Li₂PbGeTe₄ in Cm, #8 was studied in r2SCAN+rVV10, where its average Bader volume per Li atom equals 4.2 Å^3, its average Bader volume per Pb atom equals 29.8 Å^3, its average Bader volume per Ge atom equals 19.1 Å^3 and its average Bader volume per Te atom equals 45.8 Å^3.
CsRbAgSb in Ama2, #40 was studied in r2SCAN+rVV10, where its NN Ag–Sb separation equals 2.69 Å and its NN Cs–Rb separation equals 3.79 Å.